1. beta-Si3N4 (0001) (clean surface), O atom (in OH; bonded to H, and to Si of the surface; donating an H bond to N) of reacted H2O (split into OH (on Si) and H (on N)), at a coverage of 0.67/nm²: r2SCAN on r2SCAN+rVV10 geometries (remark: the surface is metastable, as it has a lower form; other products may be lower) Bader charge of O (ground state) -1.49 e, Bader charge of O (with the core hole, counting its charge) -0.86 e, adsorbate's gain of Bader electrons with the core hole (which overstates the charge transfer) 0.25
2. amorphous Al2O3 sandwiched between two Mo(110) electrodes, O atom (bonded to 2 Al at 1.70 to 1.80 Å and 1 Mo at 2.37 Å; 2.4 Å into the amorphous Al2O3 from the electrode's outer plane) in a stack: r²SCAN (remark: one small model of the interface; the stack has a lower, rebuilt form) Bader charge of O (ground state) -1.64 e, gain of electrons on the atom with a core hole (in the bands within about 1 eV of the Fermi level) -0.02
3. m-ZrO2, point defect As_{Zr}, charge -1, atom: O with 1 As at 1.86 Å and 2 Zr at 2.13 to 2.14 Å, 1.9 Å from the defect: r²SCAN Bader charge of O (ground state) -1.28 e, change in the Bader charge of O (from the perfect crystal) 0.02 e
4. baddeleyite-type HfO2, point defect Ir_{i}, defect charge of -1: r²SCAN Bader charge of O (one atom 2.0 Å from the defect's centre) -1.17 e, Bader charge of O (one atom 2.1 Å from the defect's centre) -1.30 e, Bader charge of O (one atom 2.3 Å from the defect's centre) -1.25 e, Bader charge of O (one atom 2.5 Å from the defect's centre) -1.33 e, Bader charge of Hf (mean over 2 atoms 2.6 Å from the defect's centre) 2.52 e, Bader charge of Hf (mean over 2 atoms 2.7 Å from the defect's centre) 2.54 e
5. anatase TiO2, H_{i}-Mg_{Ti} complex, charge -1, atom: O with 2 Ti at 1.86 Å and 1 Mg at 2.10 Å, 2.1 Å from the defect: r²SCAN Bader charge of O (ground state) -1.18 e, change in the Bader charge of O (from the perfect crystal) -0.02 e
6. α-quartz SiO2 (P3221), point defect Ga_{Si}, charge -1, atom: O with 1 Si at 1.58 Å and 1 Ga at 1.82 Å, 1.8 Å from the defect: r²SCAN Bader charge of O (ground state) -1.50 e, change in the Bader charge of O (from the perfect crystal) 0.13 e
7. amorphous Al2O3 with 7.2 OH per nm², surface O atom (bonded to H, and to C of the adsorbate; 1.6 Å above the adsorbate-free surface's top heavy atom) beside reacted CO2 (turned into CHO3 (with OH from the slab, on Al)), coverage 0.90 per nm²: r2SCAN on r2SCAN+rVV10 geometries (remark: one small patch, and a learned potential made the glass; the surface is metastable, as it has a lower form; other products may be lower) Bader charge of O (ground state) -1.16 e, Bader charge of O (with the core hole, counting its charge) -0.72 e
8. InGaZnO4 (P2/m), F on O's site, Ga and Zn ordered in rows, charge +1, on the O site with 1 Zn at 1.98 Å and 3 In at 2.15 to 2.17 Å: r²SCAN Bader charge of O (one atom 4.3 Å from the defect's centre) -1.30 e